formula  symmetry  system  method  calculated electronic band gap [eV]
2H-CuAlO2  P63/mmc  -3% uniaxial strain along [1-100]  DFT-HSE06  3.50